OH- and NH-terminated β-Si3N4(0001) (6.0 OH/nm², 6.0 NH/nm²), tricarbonyl(trimethylenemethane)ruthenium adsorbed on a full inhibitor layer of (dimethylamino)trimethylsilane (bound by SiMe3(NMe2) + H* → SiC3H9* + C2H7N; 2.0 per nm²), in-plane cell area 1.50 nm², pressure of the gas 10 Pa by transition-state theory on HSE06-D3(BJ)//r2SCAN+rVV10 (remark: not checked against measurements; the slab has a lower form; with estimated vibrations) -> log10 of the equilibrium fractional coverage of the molecular (non-dissociated) precursor state at 250 °C, ignoring its reactions -10.0
clean (110) facet of Mo, tricarbonyl(cycloheptatriene)molybdenum adsorbed on a full inhibitor layer of aniline (bound by aniline → C6H6N* + ½ H2; 2.6 per nm²), in-plane cell area 1.54 nm², pressure of the gas 10 Pa by transition-state theory on rev-vdW-DF2//r2SCAN+rVV10 (remark: not checked against measurements; its electronic state is in doubt; with estimated vibrations) -> log10 of the equilibrium fractional coverage of the molecular (non-dissociated) precursor state at 250 °C, ignoring its reactions -8.9